DFT results

Formula & System & Functional & Remark & Isotropic hyperfine constant A_iso of ¹¹⁵In [MHz] & Principal value of A(¹¹⁵In) with the smallest magnitude [MHz] & Principal hyperfine parameter A_ii of ¹¹⁵In (second largest in magnitude) [MHz] & Principal value of A(¹¹⁵In) with the largest magnitude [MHz] \\
\hline
amorphous oxide of In and Ga in the atomic ratio 1:1 & In atom (neighbours O at 2.01, 2.06, 2.09, 2.27 and 2.54 Å; nearest metal Ga at 3.30 Å; 3.92 Å from the defect) at an O vacancy holding one H (charge 0; as H on metal; the missing O was bonded to 1 In and 2 Ga; nearest metals In at 1.6 Å, Ga at 2.0 Å, Ga at 2.7 Å, Ga at 3.5 Å and In at 3.7 Å) & HSE06 on r2SCAN geometries & not checked against measurements; a learned potential made the glass; this method's Ga and In couplings were 30 to 70% too small in two measured radicals; the isotropic part lacks core polarization; this form is never the stable one in HSE06 & 55.1 & 53.0 & 53.1 & 59.2 \\